DFT results

Formula, Symmetry, Case, Theory, Result
AlCr₄CuSe₈, F4̄3m, -, mBJ, maximum spin magnetic moment on a single atom 2.849 Bohr magnetons
MnMg₂PN₄, Fmm2, -, WC, maximum spin magnetic moment on a single atom 3.513 Bohr magnetons
ZrMnY₂S₆, R3, "+1.6% biaxial strain in the (10-10) plane, other dimensions held", hybrid DFT (HSE06), maximum spin magnetic moment on a single atom 4.533 Bohr magnetons; E(ε) − E(0) 5.309 meV/atom; mean in-plane normal stress in the tension-positive convention 2.351 GPa
CdMnS2, Cm, -1% biaxial strain in the (100) plane, DFT (LDA), maximum spin magnetic moment on a single atom 4.242 Bohr magnetons